{"compound": "hexagonal Rb3Sb", "space_group": "P63/mmc", "system": "-4.5% uniaxial strain along [1-100]", "method": "PBE", "ΔE vs. the undeformed cell [meV atom⁻¹]": 5.075, "uniaxial stress (tension positive) [GPa]": -0.734}
{"compound": "epsilon-FeSi", "space_group": "P213", "system": "+2% biaxial strain in the (111) plane, other dimensions held", "method": "PET-MAD-S 1.6 (machine-learned potential)", "ΔE vs. the undeformed cell [meV atom⁻¹]": 13.54, "mean in-plane stress σ∥ (positive = tensile) [GPa]": 9.541}